formula & space group & theory & remark & enthalpy of formation [eV per atom] \\
\hline
Sn$_3$NbSSe$_7$ & P3m1 & rVV10 & - & -0.4 \\
AlCo$_4$Nb$_3$ & P4/mmm & MS0 & - & -0.3 \\
AlRu$_7$ & Fm$\bar{3}$m & revTPSS & doubtful: it includes the strain energy of another functional's geometry & 0.0 \\
GaCuPdLa & R3m & PBEsol & - & -0.6 \\
CoIrSc$_2$ & P4/mmm & PET-OMat-S (machine-learned potential) & - & -0.7 \\
MoRh3Al2 & P4/mmm & r²SCAN & - & -0.8 \\
Pb2CdS2Se & C2 & r²SCAN+SOC & doubtful: it includes the strain energy of another functional's geometry & -0.6 \\
Zr4Ni5Au3Sn4 & P-43m & PBEsol & - & -0.4 \\
LaYAl2 & P4/mmm & PET-OMat-S (machine-learned potential) & - & -0.4 \\
In$_2$Cu$_2$Ca$_2$Ba & R$\bar{3}$m & r²SCAN & - & -0.3 \\
ZrTeSe & P$\bar{3}$m1 & rev-vdW-DF2 & - & -1.1 \\
MoSn2Se3Te3 & P3m1 & HSE06 & doubtful: it includes the strain energy of another functional's geometry & -0.2 \\
C$_6$Al$_2$Cl$_{10}$N$_2$Te$_4$ & P$\bar{1}$ & rVV10 & - & -0.6 \\
ordered CsInAs$_{0.75}$P$_{0.25}$ & P1 & MS1 & doubtful: it includes the strain energy of another functional's geometry & -0.4 \\
RbIF$_6$ & R$\bar{3}$m & PET-MAD-S 1.6 (machine-learned potential) & - & -2.0 \\
AlNi$_2$Co & P4/mmm & RPA@PBEsol & doubtful: it includes the strain energy of another functional's geometry & -0.3 \\